Calculated properties

| compound | symmetry | system | theory | remark | result |
|---|---|---|---|---|---|
| Sr2InAs2 (strontium indium arsenide) | #9 | neutral H_i, 30-site supercell | TASK | - | density of electronic states g(E) within roughly 0.4 eV on either side of the Fermi level 0.121 states/eV per atom |
| Hf2Ta2C3 | C2/m | (001) surface, 15.9 Å film | HSE | - | vacuum work function 3.90 eV |
| intermetallic Zr3Ir2AuAl3 | #189 | (10-10) surface plane, film 12.6 angstroms in thickness | PET-MAD-S 1.6 (machine-learned potential) | - | γ_surf 2.23 J/m² |
| intermetallic Co3PtNi2 | #156 | (11-20) surface plane, film 6.4 angstroms in thickness | HSEsol | doubtful: the run may have ended in a false, metastable or unconverged electronic or spin state | density of electronic states g(E) within roughly 0.2 eV on either side of the Fermi level 0.169 states/eV per atom; spin polarization around the Fermi energy 34.26 % |
| As2Ga5N2P | #8 | neutral V_N (site 1 of 2), 30-site supercell | r2SCAN+D3(BJ) | - | computed electronic gap between occupied and empty levels 0.000 eV |
| intermetallic MoNi8 | #139 | (100) surface plane, film 11.2 angstroms in thickness | GGA-PBEsol | - | average nearest-neighbour interatomic distance 2.429 angstrom; film thickness (nucleus to nucleus) 9.777 angstrom; shortest nearest-neighbor distance 2.352 angstrom |
| Ti3Al2 | R-3m | V substituting for Ti (next to 6 Al and 8 Ti), 1 in 21 | r²SCAN | doubtful | substitutional energy 0.34 eV |
| intermetallic CaMg5Ga2 | #71 | - | DFT-LDA | - | density of electronic states g(E) within roughly 0.4 eV on either side of the Fermi level 0.381 states/eV per atom |
| intermetallic Ti5Ga11 | #99 | - | GGA-PBEsol | - | c33 210.1 GPa; c44 73.58 GPa; ν_VRH 0.235 |
| Mg3VRh4 | P4/mmm | (110) surface, 6.5 Å film | r²SCAN | - | average nearest-neighbour interatomic distance 2.570 angstrom; film thickness (nucleus to nucleus) 4.622 angstrom; shortest nearest-neighbor distance 2.437 angstrom |
| Y3Ag2Si4 | C2/m | Ge substituting for Si (next to 2 Ag and 1 Si), 1 in 12 | HSE | - | density of electronic states g(E) within roughly 0.4 eV on either side of the Fermi level 0.282 states/eV per atom |
| BaAg2AlSe4 (barium silver aluminum selenide) | #23 | neutral Ag_Al, 32-site supercell, all Δμ = 0 relative to the elemental phases | GGA-PBEsol | - | defect formation enthalpy ΔHf 3.38 eV |
| BaCaGe (barium calcium germanide) | #62 | Mg_Ca, substitution level 1/8 | MACE-MPA-0 (machine-learned potential) | - | substitutional energy 0.37 eV |
| potassium tribromide | #2 | (110) surface plane, film 10.9 angstroms in thickness | HSE | - | computed electronic band gap 2.86 eV |
| intermetallic BaMg2Au | #160 | (11-20) surface plane, film 7.2 angstroms in thickness | r2SCAN+SOC | doubtful: it includes the strain energy of another functional's geometry | γ_surf 0.61 J/m² |
| ZrTiSi | - | (001) film, about 7 Å thick (on the ordered crystal's own axes), with Nb for the outermost Zr | GGA-PBEsol | - | density of electronic states g(E) within roughly 0.2 eV on either side of the Fermi level 0.945 states/eV per atom |
| intermetallic Mg3PdCu | #63 | (100) surface plane, film 8.9 angstroms in thickness | MS-PBEl | - | vacuum work function 3.87 eV |
| Sc3Ga3Al2N8 | P-4 | - | HISS | - | computed largest spacing between adjacent energy levels near the Fermi level 4.666 eV; computed electronic gap between occupied and empty levels 4.666 eV |
| At2Pb | #186 | two-dimensional structure, layer count 1 | r2SCAN+rVV10 | - | VBM depth below vacuum 6.10 eV |
| As4BiLa5 | #139 | - | r²SCAN | - | a-axis lattice constant 4.458 angstrom; c-axis lattice parameter 31.43 angstrom |
| NPTi3 | #63 | (110) surface plane, film 9.1 angstroms in thickness | HSE | - | computed electronic band gap 0.00 eV |
| W4STe7 | Pm | neutral W interstitial, 24-atom cell | optB88-vdW | - | computed electronic gap between occupied and empty levels 0.000 eV |
| intermetallic CoPt4Ni2Cu | #99 | - | GGA-PBEsol | - | a-axis lattice constant 2.691 angstrom; c-axis lattice parameter 14.35 angstrom |
| intermetallic Y4CoPd | #15 | (001) surface plane, film 10.2 angstroms in thickness | r²SCAN | - | vacuum work function 2.98 eV |
| Co2GaGe2 (cobalt gallium germanide) | #164 | - | GGA-PBEsol | - | formation energy from the elements -0.28 eV per atom |
| elemental ruthenium | #166 | neutral V_Ru (site 2 of 2), 36-site supercell, all Δμ = 0 relative to the elemental phases | PET-OMAD-S (machine-learned potential) | - | defect formation enthalpy ΔHf 2.85 eV |
| Al4STe3 | #221 | - | GGA-PBEsol | - | formation energy from the elements -0.24 eV per atom |
| Se2Te2TiZr | #156 | S_Te (next to 3 Ti), substitution level 1/8 | vdW-DF-cx | - | density of electronic states g(E) within roughly 0.4 eV on either side of the Fermi level 0.395 states/eV per atom |
| K2CaSn2S4 (potassium calcium tin sulfide) | #12 | (100) surface plane, film 13.0 angstroms in thickness | WC | doubtful: it includes the strain energy of another functional's geometry | γ_surf 0.32 J/m² |
| tungsten diboride | #166 | neutral B_i, 36-site supercell | r2SCAN+rVV10 | - | density of electronic states g(E) within roughly 0.4 eV on either side of the Fermi level 0.242 states/eV per atom |
| Br4Cs2I2Tc | #139 | (100) surface plane, film 3.9 angstroms in thickness | GGA-PBEsol | doubtful: the average over energy may be far from the value at the Fermi level itself, and can even change the other way | density of electronic states g(E) within roughly 0.2 eV on either side of the Fermi level 1.816 states/eV per atom |
| intermetallic HfVMo14 | #65 | neutral v_Mo (site 2 of 6), 32-site supercell, all Δμ = 0 relative to the elemental phases | r²SCAN | - | defect formation enthalpy ΔHf 3.75 eV |